Computed values

Mn2CoAl (P4mm) by MACE-MPA-0 (machine-learned potential) -> volume 11.5 Å³/atom
Pt1 W1 Zr6 (I4/mmm, No. 139), -2.4% strain along the [110] axis, no transverse cell relaxation by GGA-PBEsol (remark: without LO-TO splitting) -> highest zone-center phonon frequency 205 cm-1
Ag2ZnSiS4 (I-4) by r2SCAN+SOC -> formation energy -0.63 eV/atom
Cr1 Mo1 V2 (Fm-3m, No. 225), under uniaxial strain of +1.5% in the [110] direction by r²SCAN -> volume 13.3 Å³/atom
Cl2 Fr2 I3 Na3 (Cm, No. 8) by r²SCAN -> mean electron effective mass 0.34 m_e
Ta1 Ti1 W2 (Pm, No. 6) by optB86b-vdW -> calculated band gap 0.00 eV
As3 In7 P4 (R3m, No. 160) by GGA-PBEsol (remark: doubtful: the gap is so narrow that the bands may be crossed or inverted) -> calculated band gap 0.06 eV
Au1 Ga1 Mg2 Sr1 (I4mm, No. 107) by PET-OMAD-S (machine-learned potential) (remark: without LO-TO splitting) -> highest zone-center phonon frequency 252 cm-1